compound, symmetry, case, functional, remark, result
amorphous phase of In-Ga-Zn-O with 3:2:1 cation stoichiometry, -, H on metal at interstitial H (charge -1), HSE06 on r2SCAN geometries, "such values missed their lab check, which had only other elements; a learned potential made the glass; some sites aren't minima in HSE06; some sites include a lasting rearrangement of the glass; most sites probably have a lower form", "size of the quadrupole coupling C_Q of ²H, mean over the 4 sites where it's bonded to 1 In and 1 Ga 0.065 MHz; size of the quadrupole coupling C_Q of ²H, mean over the 7 sites where it's bonded to 1 In and 1 Zn 0.064 MHz"
Si_Ge in a puckered GeS single layer without substrate, -, -, r2SCAN+rVV10, one charge is never the lowest in HSE06 (negative U); an unsure charge correction; such values missed their lab check, (-1/-2) defect level above the top of the valence band 2.32 eV; (-1/-2) defect level below the bottom of the conduction band -0.34 eV; (-1/-2) transition level referenced to vacuum -3.02 eV
gas-phase insertion pathway from RuCl2(CO)3 + SiF2 to Ru(SiClF2)Cl(CO)3, -, -, PW6B95-D3(BJ)//ωB97X-D3(BJ) (ωB97X-V for some structures), "the same calculation in ωB97M-V missed its lab check on activation energies; part of the path wasn't followed, so the barrier may be higher", enthalpy of the singlet transition state for step 2 of 2 relative to the separated reactants at 298 K -223.5 kJ mol⁻¹
zinc-blende GaAs, F-43m, "interstitial Mo, net spin 1 μB at charge +1 and 0 μB at charge 0", DD-r2SCAN, such values missed their lab check, "classical (Franck-Condon) emission energy for radiative electron capture at charge +1 0.34 eV; optical ionization energy (vertical) for electron detrapping from charge 0 0.67 eV; vertical emission energy for radiative hole capture at charge state 0 0.68 eV; vertical optical ionization energy, hole to the valence band, initial charge state +1 1.01 eV"
"Ti(NMe2)4 adsorbed on GaN(0001), with OH on three in four of the top Ga atoms and H2O on the rest", -, "coverage 0.95 per nm², reacted: TiC8H25N4 (with H from the surface, on O)", r2SCAN+rVV10, "not checked against measurements; the slab has an unscreened polarization field; the surface is metastable, as it has a lower form; other products may be lower", energy change on reactive adsorption of the gas-phase molecule (negative if exothermic) -1.34 eV
w-aluminum nitride, -, "germanium–sulfur complex (Ge_Al–S_N), in its lowest form at each charge", hybrid DFT (HSE06), the pair may not be bound; not checked against measurements, "CTL (+2/0) referenced to the valence band edge, cell volume changed hydrostatically by -1.5% 3.914 eV; CTL (+2/0) referenced to the valence band edge, cell volume changed hydrostatically by +1.5% 3.826 eV; (+2/0) charge transition level above the VBM at -2% biaxial strain in the (001) plane 4.050 eV; (+2/0) charge transition level above the VBM at +2% biaxial strain in the (001) plane 3.662 eV; defect level E(+2/0) − Ev in the most stable orientation, uniaxially stressed along [100] to -1% strain 3.908 eV; defect level E(+2/0) − Ev in the most stable orientation, uniaxially stressed along [100] to +1% strain 3.828 eV"
bare Ir(111), -, "band of the symmetric C-H stretch of CH3 bonded to C (the higher in wavenumber of 2 such; one mode per cell) at the reacting site after the step ZnEt2 → ZnEt* + Et*, 1.0 nm² cell", DFT-PBEsol, such values missed their lab check in r2SCAN+rVV10; the product may have lower forms, band position (harmonic approximation) 2923 cm⁻¹
a C dangling bond (backed by three Si) near the interface of SiO2 on the polar faces of 4H-SiC, -, "0.8 Å into the 4H-SiC from interface 2, the C face, (000-1), of 4H-SiC against SiO2, total charge -1, reaction: C-H + H in a bond of the channel → bare C + H2", HISS, "one path at one site in one model; the bonds that change differ from those named; more than one step, with one saddle converged; only one step of a longer route, starting from an intermediate; the bond breaks after this top; the same calculation in HSE06 missed its lab check", activation barrier in the forward direction 3.96 eV; reverse barrier 2.35 eV
vanadium carbide (VC), Fm-3m, "(100) surface, 16.6 Å slab, relaxed in the 1×1 cell, cut between atomic planes 2.07 Å apart, with V and C outermost on both sides, for the V atom 2.17 Å below the outermost atom", DFT (r2SCAN), -, outward displacement from the ideal bulk position -0.06 Å; lateral displacement relative to the bulk-terminated position 0.00 Å; Bader charge 1.57 e; d_min(V-C) 2.024 Å
first transition state in the aqueous cleavage of the Si-O bond of Si(OH)2-O in the ring Si(OH)2O(SiH2O)3 (a cluster model of SiO2) by HF, -, "3 further explicit waters, etchant at 1 mol/L, associative path; at this point: Si-F forms and 3 H transfers", B3LYP-D4/C-PCM, -, "Si–O_LG distance (LG: leaving group) 1.667 Å; unsigned wavenumber of the imaginary mode 100 cm⁻¹; interatomic distance r(Si-F) for the developing bond 1.915 Å; ∠(forming bond, bond to LG) 85 °"
HZO (HfZrO4), P-1, "platinum incorporated on the hafnium sublattice (Pt_Hf), an ordered alloy, with the pure elements as reservoirs", hybrid DFT (HSE06), a hybrid suits this metal reservoir poorly; not checked against measurements, formation energy at the VBM for charge state -4 25.79 eV
W, Pm-3n, "A15 structure, in tension along [111], other stresses relaxed", DFT (r2SCAN), -, "σ_true (tension, ε = 1%) 2.86 GPa; σ_true (tension, ε = 2.5%) 6.92 GPa; σ_true (tension, ε = 5%) 13.1 GPa; σ_true (tension, ε = 7.5%) 18.6 GPa; σ_true (tension, ε = 10%) 23.3 GPa; σ_true (tension, ε = 12.5%) 27.4 GPa"